Calculated properties

Gd2GeO5 (P21/c)
functional: r²SCAN
ρ_calc: 7.10 g/cc
energy relative to the most stable decomposition products: -5 meV atom⁻¹
crystal binding energy relative to isolated atoms: 6.36 eV/atom
measured: density = 7.07 g/cm³

Ca3SnTe4 (R-3m)
functional: r²SCAN
ion-clamped dielectric constant (r²SCAN): 8.11

Cu2YSi2 (No. 139)
functional: r²SCAN
enthalpy of formation: -0.63 eV/atom

Mo4Nb3Ti2 (No. 139)
functional: r²SCAN
enthalpy of formation: -0.07 eV/atom

MoCu2O5 (No. 12)
functional: r2SCAN+U
MFP above which phonons contribute half of κL at room temperature from the Boltzmann transport equation with r²SCAN+U: 10.1 nm
r2SCAN+U BTE 4ph share of heat-carrying phonon scattering at room temperature: 26.0 %
enhancement of lattice thermal conductivity by isotopic purification at room temperature (r2SCAN+U): 0.33 %

In3AlAs4 (P-43m)
functional: HSE06
atomic volume: 26.9 Å³ per atom

MgCdSi2As4 (I-4)
functional: ensemble Monte Carlo (on r2SCAN's valleys corrected by HSE06)
drift velocity of electrons in an electric field of 100 kV/cm: 0.76 10⁷ cm/s

IrSb2 (P21/c)
functional: HSE06
calculated minimum direct energy gap: 1.16 eV
ρ_calc: 11.00 g/cc
energy relative to the most stable decomposition products: -98 meV atom⁻¹
measured: density = 10.98 g/cm³ (300 K)

Cu4HfTe4 (I-42m), gap: HSE06, wavelength: 800, thickness: 500
functional: r2SCAN with independent particles and HSE06's gap, where absorption reaches 1 per μm
remark: by direct transitions alone, 0.25 eV above the indirect gap
photon energy at which the absorption coefficient reaches 1 μm⁻¹: 2.28 eV

Ir5TiSc2B2 (No. 127)
functional: r²SCAN
enthalpy of formation: -0.97 eV/atom

Ti3ZrN4 (No. 65)
functional: r²SCAN
r2SCAN square-wire resistivity ρ (w = 8 nm, T = 300 K, any SOC correction included): 25.8 μΩ-cm
Drude relaxation time at room temperature (r2SCAN, with any spin-orbit correction): 4.4 fs
electrical resistivity due to phonon scattering at 77 K in the Ziman approximation, using r2SCAN with any correction for spin-orbit interaction: 1.96 μΩ-cm
Drude plasma energy at the r2SCAN level, with any correction for the spin-orbit interaction: 7.23 eV
temperature coefficient of the phonon-limited resistivity at room temperature (r2SCAN, with any spin-orbit correction): 0.420 % per K
electrical resistivity anisotropy ratio (max/min): 1.07

Cd3BeSe4 (I-42m), carriers: holes
functional: a model fitted to full electron-phonon transport (PBEsol, on bands fitted to HSE06's, with spin-orbit coupling)
maximum p-type power factor (direction-averaged, from a model fitted to full matrix elements): 7.2 μW/(cm K²)